Calculated properties

C2H6 adsorbed on the Mo (111) facet was studied in detailed balance with unit sticking on r2SCAN+rVV10//rev-vdW-DF2 (remark: the same calculation in rev-vdW-DF2 missed its lab check on binding energies), where its log10 of the desorption rate constant in s⁻¹ (200 °C) equals 10.5, its log10 of the desorption rate constant in s⁻¹ (300 °C) equals 11.1 and its log10 of the desorption rate constant in s⁻¹ (400 °C) equals 11.5.

O3 adsorbed on the Ru (10-15) facet was studied in detailed balance with unit sticking on rev-vdW-DF2 (remark: this method missed its lab check on binding energies; some starts fell apart, so it may be short-lived), where its log10 of the desorption rate constant in s⁻¹ (200 °C) equals -26.2, its log10 of the desorption rate constant in s⁻¹ (300 °C) equals -18.9 and its log10 of the desorption rate constant in s⁻¹ (400 °C) equals -13.8.

Within detailed balance with unit sticking on rev-vdW-DF2, SiCl4 adsorbed on Rh(211) (remark: this method missed its lab check on binding energies) is found to have a log10 of the desorption rate constant in s⁻¹ (200 °C) of 7.6, a log10 of the desorption rate constant in s⁻¹ (300 °C) of 9.0 and a log10 of the desorption rate constant in s⁻¹ (400 °C) of 9.9.

N2/MoSi2(110) (tetragonal phase, Mo/Si-terminated) was studied in detailed balance with unit sticking on RPBE//rev-vdW-DF2 (remark: the same calculation in rev-vdW-DF2 missed its lab check on binding energies), where its log10 of the desorption rate constant in s⁻¹ (200 °C) equals 9.9, its log10 of the desorption rate constant in s⁻¹ (300 °C) equals 10.8 and its log10 of the desorption rate constant in s⁻¹ (400 °C) equals 11.4.

EtCpH adsorbed on Ni/Si-terminated NiSi(111) (EtCpH: 1-ethylcyclopentadiene) was studied in detailed balance with unit sticking on r2SCAN+rVV10//rev-vdW-DF2 (remark: the same calculation in rev-vdW-DF2 missed its lab check on binding energies), where its log10 of the desorption rate constant in s⁻¹ (200 °C) equals -4.9, its log10 of the desorption rate constant in s⁻¹ (300 °C) equals -0.7 and its log10 of the desorption rate constant in s⁻¹ (400 °C) equals 2.3.

atomic iodine adsorbed on Si-terminated TaSi2(10-12) was studied in detailed balance with unit sticking on r2SCAN+rVV10//rev-vdW-DF2 (remark: the same calculation in rev-vdW-DF2 missed its lab check on binding energies; the surface itself rearranges), where its log10 of the desorption rate constant in s⁻¹ (200 °C) equals -15.3, its log10 of the desorption rate constant in s⁻¹ (300 °C) equals -10.1 and its log10 of the desorption rate constant in s⁻¹ (400 °C) equals -6.5.

NO on Al-terminated γ-TiAl(110) was studied in detailed balance with unit sticking on RPBE//rev-vdW-DF2 (remark: the same calculation in rev-vdW-DF2 missed its lab check on binding energies), where its log10 of the desorption rate constant in s⁻¹ (200 °C) equals -12.6, its log10 of the desorption rate constant in s⁻¹ (300 °C) equals -7.5 and its log10 of the desorption rate constant in s⁻¹ (400 °C) equals -3.8.

SiF2 adsorbed on Si/Ti-terminated C54-TiSi2(131) (axes a < b < c) was studied in detailed balance with unit sticking on optB88-vdW//rev-vdW-DF2 (remark: the same calculation in rev-vdW-DF2 missed its lab check on binding energies), where its log10 of the desorption rate constant in s⁻¹ (200 °C) equals -7.9, its log10 of the desorption rate constant in s⁻¹ (300 °C) equals -3.6 and its log10 of the desorption rate constant in s⁻¹ (400 °C) equals -0.6.